Simulation summary

crystal & symmetry & case & functional & remark & defect formation enthalpy ΔH$_{f}$ [eV] \\
\hline
LaAg5 & F-43m & neutral Ag vacancy (6-fold site), 24-atom cell, La-rich & MACE-MPA-0 (machine-learned potential) & - & 0.40 \\
HgMnO3 & R-3 & neutral Hg-on-Mn antisite, 40-atom cell, from the pure elements & HSE06 & doubtful: it includes the strain energy of another functional's geometry & 7.38 \\
Al$_{2}$ZnSe$_{4}$ & P-42m, #111 & Se$_{\mathrm{i}}^{×}$ center, pure-element reservoirs, 56-atom supercell & MACE-MPA-0 (machine-learned potential) & doubtful & 1.78 \\
Rh$_{5}$IrMo$_{2}$ & Amm2, #38 & Mo$_{\mathrm{Rh}}^{×}$ center (site 2 of 3), pure-element reservoirs, 32-atom supercell & PBEsol & - & 0.16 \\
BiZrHf & I4mm, #107 & Va$_{\mathrm{Zr}}^{×}$ center, pure-element reservoirs, 27-atom supercell & rev-vdW-DF2 & doubtful: it includes the strain energy of another functional's geometry & 1.81 \\
NbAlO$_{4}$ & P2/c, #13 & Nb$_{\mathrm{Al}}^{×}$ center, pure-element reservoirs, 48-atom supercell & SCAN & doubtful: it includes the strain energy of another functional's geometry & 2.90 \\
ReSeTe & - & Te$_{\mathrm{Se}}^{×}$ center (site 2 of 2) in a sheet, pure-element reservoirs, 36-atom supercell & HSE06 & - & 0.47 \\
CuPt$_{7}$Ca$_{2}$P$_{3}$ & I-4m2, #119 & Va$_{\mathrm{Pt}}^{×}$ center (site 3 of 4), pure-element reservoirs, 26-atom supercell & r2SCAN+SOC & doubtful: it includes the strain energy of another functional's geometry & 1.26 \\